Computed values

Within HSE06+D3, H4 Ru1 Sm1 (Cmcm) (remark: 4f levels left out) is found to have a calculated VBM–CBM gap of 0.00 eV.

When P4O10 (phase not stated) is measured, the formation enthalpy is -2984 kJ/mol (298 K). o'-P$_2$O$_5$ was studied in r2SCAN+rVV10, where its formation enthalpy equals -2.16 eV per atom.

Within r2SCAN+rVV10, CuSbS3 (R-3) is found to have a lattice thermal conductivity along the a axis at 300 K from the Boltzmann transport equation with r2SCAN of 17.60 W/(m·K), a κ$_{lat}$,b (300 K, BTE, r2SCAN) of 17.60 W/(m·K), a lattice thermal conductivity along [001] at 300 K obtained by solving the BTE with r2SCAN force constants of 2.20 W/(m·K), a Λ at κ$_{cum}$/κ$_L$ = 0.5 (r2SCAN phonon BTE, 300 K) of 117.4 nm, a mean κ$_{lat}$ at 300 K with no phonon–isotope scattering (r2SCAN phonon BTE) of 12.62 W/(m·K) and a fractional four-phonon contribution to the inverse lifetime of heat-carrying phonons at 300 K from Boltzmann transport theory at the r2SCAN level of 8.9 %.

Be1 P2 Sn1 (I$\bar{4}$2d) (temperature: 300, grain: 1000) was studied in r²SCAN, where its lattice thermal conductivity along [001] at 300 K obtained by solving the BTE with r2SCAN force constants equals 32.98 W/(m·K).

Within r2SCAN+rVV10, ScGe3Te6 (P21/m) is found to have a Λ at κ$_{cum}$/κ$_L$ = 0.5 (r2SCAN phonon BTE, 300 K) of 7.8 nm and a fractional four-phonon contribution to the inverse lifetime of heat-carrying phonons at 300 K from Boltzmann transport theory at the r2SCAN level of 10.0 %.

Within r²SCAN, Al2Si2O7 (C2/c) is found to have an average volume per atom of 10.5 Å³ per atom.

C1 N2 Zn1 (I$\bar{4}$2d) was studied in PBE0, where its formation enthalpy equals -0.09 eV per atom.

Ba1 Cs4 I5 (I4/m) was studied in r²SCAN, where its rms Fermi velocity equals 3.43 10⁵ m/s, its a-axis plasma frequency equals 1.54 eV, its intraband plasma frequency for b-axis polarisation equals 1.54 eV and its ω$_p$ (E ∥ c) equals 2.04 eV.

As3 Cu1 Sn2 (Cc) was studied in r2SCAN+rVV10 (remark: without scattering by electrons; metallic, and in good metals electrons carry most of the heat; the lattice part leaves out scattering by electrons, so may be too high), where its lattice thermal conductivity along the a axis at 300 K from the Boltzmann transport equation with r2SCAN equals 12.45 W/(m·K), its κ$_{lat}$,b (300 K, BTE, r2SCAN) equals 11.50 W/(m·K), its lattice thermal conductivity along [001] at 300 K obtained by solving the BTE with r2SCAN force constants equals 12.00 W/(m·K), its mean κ$_{lat}$ at 300 K with no phonon–isotope scattering (r2SCAN phonon BTE) equals 12.18 W/(m·K) and its phonon thermal conductivity κ$_{ph}$ in the direction where it is highest, from the Boltzmann equation with r2SCAN at 300 K equals 12.46 W/(m·K).

Within r²SCAN, Sn3 Ti2 (Cmce) is found to have an rms Fermi velocity of 3.10 10⁵ m/s, an a-axis plasma frequency of 2.14 eV, an intraband plasma frequency for b-axis polarisation of 1.70 eV and an ω$_p$ (E ∥ c) of 2.67 eV.

Within r2SCAN+rVV10, the (111) surface of double perovskite Ca$_2$MgWO$_6$ is found to have a surface energy σ of 1.48 J/m².

Within PBEsol, C1 N1 Ti2 (Imma) is found to have a magnetic moment per atom of 0.00 Bohr magnetons per atom.

Within r2SCAN+U, Ba1 Dy2 Ni1 O5 (Immm) is found to have a K$_0$ of 148 GPa.

Within HSE06, Li2 Mg1 S4 Sn1 (I$\bar{4}$) is found to have a lattice contribution to the thermal conductivity at 300 K, maximum over all directions (Boltzmann transport, HSE06) of 11.05 W/(m·K).

LaRhS3 (Pnma) was studied in r2SCAN+rVV10, where its theoretical density equals 5.80 g/cc, its signed distance to the hull of all other phases (positive above) equals 2 meV atom⁻¹ and its atomisation energy per atom equals 5.45 eV per atom.

Ag2 Cr1 F8 (P$\bar{1}$) was studied in r²SCAN, where its formation enthalpy equals -1.95 eV per atom.

Within r²SCAN, V6AlGe (P4/mmm) is found to have a G of 74 GPa and a Young's modulus of 191 GPa.

Co3 Ga9 Gd2 (Cmcm) was studied in r²SCAN, where its G equals 75 GPa and its Young's modulus equals 185 GPa.

Cs1 Mo6 Se7 (R$\bar{3}$) was studied in r²SCAN, where its spin polarization of the current (negative for minority spin) equals 0.00 %, its lowest Drude plasma frequency in any crystal direction equals 0.38 eV, its maximum plasma frequency over all directions equals 1.05 eV, its ρ × λ equals 96.8 10⁻¹⁶ Ω m², its resistivity–mean free path product along the most favorable axis equals 71.4 10⁻¹⁶ Ω m² and its resistivity–mean free path product along the least favorable axis equals 335.4 10⁻¹⁶ Ω m².

Within r²SCAN, N3 Na1 Si2 (Cmc2$_1$) is found to have a formation enthalpy of -1.22 eV per atom.

Within AMSET without the carriers' screening of phonons (r2SCAN's bands fitted to HSE06's, with spin-orbit coupling), chalcopyrite CuGaTe$_2$ (temperature: 300, bands: hse06, carriers: electrons, doping: 19) is found to have a μ$_e$ (AMSET, 300 K) of 1376 cm² V⁻¹ s⁻¹, a μ$_e$ (AMSET, 300 K, second-best axis) of 1343 cm² V⁻¹ s⁻¹, a relative contribution of polar optical phonons to electron scattering in the pure crystal at 300 K of 86 %, a 1/τ$_{POP}$ (electrons, pure crystal, 300 K) of 7.3 per ps, an electron mobility at n = 10¹⁹ cm⁻³ and 300 K (AMSET) of 361 cm² V⁻¹ s⁻¹ and a σ (AMSET, n$_e$ = 10¹⁹ cm⁻³, T = 300 K) of 579 S/cm.

Cd1 Cu2 Nd2 (Cmmm) was studied in r2SCAN, for the best-conducting or the mean polarisation (remark: above a zero of ε1 at 4.16 eV that is too damped to count), where its first plasmon energy E$_p$ (best-conducting or mean polarisation) equals 12.17 eV.

Pb3 Se24 Tb14 (C2) was studied in r2SCAN+rVV10, where its ε(0) equals 29.5.

Within perturbation theory (r2SCAN), Cu1 I4 Na5 (I4/mmm) (temperature: 300, bands: hse06, carriers: holes, doping: 19) is found to have an ε$_∞$ (AMSET input) of 3.9.

Li3LuO3 (R-3) was studied in r²SCAN, where its magnetic moment per atom equals 0.00 Bohr magnetons per atom.

Within r²SCAN, the (11-1) surface of Na3WN3 (Cc) is found to have a surface energy σ of 0.83 J/m².

Within HSE06, elpasolite K$_2$LiAlF$_6$ is found to have a calculated VBM–CBM gap of 10.36 eV.

Cu2ZnSiTeSe3 (Cm) was studied in AMSET without the carriers' screening of phonons (r2SCAN's bands fitted to HSE06's, with spin-orbit coupling), where its μ$_e$ (AMSET, 600 K) equals 200 cm² V⁻¹ s⁻¹, its AMSET-predicted Seebeck coefficient α at 600 K for 10¹⁹ cm⁻³ electron doping equals -236 uV/K, its μ$_e$ (AMSET, 600 K, second-best axis) equals 206 cm² V⁻¹ s⁻¹, its 1/τ$_{POP}$ (electrons, pure crystal, 600 K) equals 36.6 per ps, its relative contribution of polar optical phonons to electron scattering in the pure crystal at 600 K equals 90 % and its σ (AMSET, n$_e$ = 10¹⁹ cm⁻³, T = 600 K) equals 206 S/cm.

Fe4 Li3 Ni1 O8 (P$\bar{4}$m2) was studied in r2SCAN+U, where its average volume per atom equals 9.1 Å³ per atom.

Within r2SCAN, with independent particles, P1 Sn3 Zr5 (P6$_3$/mcm) is found to have a thin-film extinction coefficient (k) at λ = 193 nm of 2.40 and a 193 nm refractive index (RI) of the film of 1.76.

Within r²SCAN, ZrNb2C2 (R-3m) (spin-orbit: if heavy) is found to have a phonon-limited resistivity at 300 K along the most conductive direction (r2SCAN, with any spin-orbit correction) of 16.99 uOhm cm, a resistivity anisotropy ρ$_{max}$/ρ$_{min}$ (r2SCAN, with any spin-orbit correction) of 1.24, a Ziman resistivity ρ$_e$-ph at T = 77 K (r²SCAN plus SOC correction, if any) of 1.54 uOhm cm, a temperature coefficient of the phonon-limited resistivity at 300 K (r2SCAN, with any spin-orbit correction) of 0.459 % per K, a Drude momentum relaxation time of electrons at 300 K in r2SCAN, with any spin-orbit coupling correction included of 20.2 fs and a plasma frequency (r2SCAN, with any SOC correction) of 3.65 eV.

Within r²SCAN, Ca4 Ge1 N4 (P2$_1$/c) is found to have a calculated VBM–CBM gap of 1.84 eV.